Calculated properties

We ran PBE0-D3(BJ)/SMD//B3LYP-D4 on the oxidation of the Si–Si bond in the silicon cluster model Si(OH)3-Si(SiH3)3 by HO2⁻ in aqueous solution (stepwise oxidation mechanism, 3 additional explicit waters, etchant concentration 1 mol/L) (remark: this method missed its lab check; the change with temperature is unreliable) and found that its log10 of the per-bond transition state theory rate in s⁻¹ at 80 °C in 1 M etchant is 5.3.

We ran r²SCAN+rVV10 with HSE06 band edges on interstitial Ag (Ag_i) in ordered AlSb0.75As0.25 (space group P-43m) (ordered alloy, under the most favorable growth conditions for the defect, Δμ_Ag = 0 eV relative to the elemental phase) (remark: a lower state may be missing; not checked against measurements) and found that its formation energy in the +1 charge state with the Fermi level at the valence band maximum is 0.41 eV and its formation energy with the Fermi level at midgap is 1.12 eV.

When an O atom (bonded to 4 In; 3.31 Å from the defect) at interstitial H (charge -1; as a hydroxyl; nearest metals Ga at 2.4 Å, In at 2.5 Å, In at 2.6 Å, In at 2.6 Å and In at 2.9 Å) in amorphous In-Ga mixed oxide with a molar In-to-Ga ratio of 2:1 is calculated with r²SCAN (remark: not checked against measurements; a learned potential made the glass; it may ionize in a larger cell; metals trap two of the electrons, and in HSE06 such forms are almost never as stable as charge +1; without the cell's charged background, about 0.2 eV higher per unit of positive charge; with the core hole its sign may differ), the initial-state O 1s core-level shift (CLS) from the mean O binding energy in the defect-free film is 0.11 eV and the O 1s binding energy shift in the initial-state approximation, relative to the same atom without the defect is 0.09 eV.

When one Ar atom in Hf2Si2O5N2 with an amorphous structure is calculated with rev-vdW-DF2 on r²SCAN+rVV10 geometries (remark: not checked against measurements; a learned potential made the glass; in some cells what the saddle joins is unconfirmed, or the top is approximate, as no saddle converged, or the energy may include a settling of the glass), the median diffusion barrier over 5 cells (highest point on the lowest-barrier path through the glass, relative to the lowest-energy site) is 3.06 eV.

When a Re-for-Zr substitution (Re_Zr) in polar orthorhombic O2Zr (at the chemical-potential limit giving the lowest formation energy, Δμ(Re) = 0 eV, Δμ(Zr) = -6.26 eV (elemental references)) is calculated with r²SCAN with HSE06 band edges (remark: not checked against measurements), the formation energy in the -4 charge state with the Fermi level at the valence band maximum is 19.65 eV.

We ran a mean-field microkinetic model on r²SCAN+rVV10//rev-vdW-DF2 (worse than guessing on published processes) on thermal ALD of Ni2Al3 on Al-terminated Ni2Al3(10-11) from NiCp2, then Al(CH3)3, then H2 (doses: 10 Pa for 2 s then 100 Pa for 10 s then 100 Pa for 10 s, with 5 s purges) (remark: this model missed its lab check; the model has no sink for the precursor's carbon, so any that stays limits growth; the cycles deposit an excess of the co-reactant's metal, with solid C favoured; the co-reactant alone keeps depositing its own metal) and found that its net Al GPC at 400 °C is 69 atoms/nm² and its net Ni GPC at 400 °C is 0.00 atoms/nm².

When an O atom (bonded to 1 In and 2 Ga at 1.83 to 2.12 Å) in amorphous In-Ga mixed oxide with a molar In-to-Ga ratio of 1:5 (quenched sample no. 6, free of defects) is calculated with r²SCAN with semicore states (remark: such values missed their lab check; a learned potential made the glass), the ¹⁷O quadrupolar coupling constant C_Q is 4.41 MHz.

When the gas-phase reaction Mg(OMe)2 + NH3 → Mg(NH2)(OMe) + MeOH is calculated with transition-state theory on ωB97M-V//PBE0-D3(BJ) (remark: not checked against measurements; the saddle lies below the separated products; the reactants first form a complex; the barrier from the reactants' complex may be much higher), the log10(k′/s⁻¹), with k′ the pseudo-first-order rate constant at 100 Pa co-reactant and 200 °C is 2.2, the log10(k′/s⁻¹), with k′ the pseudo-first-order rate constant at 100 Pa co-reactant and 300 °C is 3.3 and the log10(k′/s⁻¹), with k′ the pseudo-first-order rate constant at 100 Pa co-reactant and 400 °C is 4.1.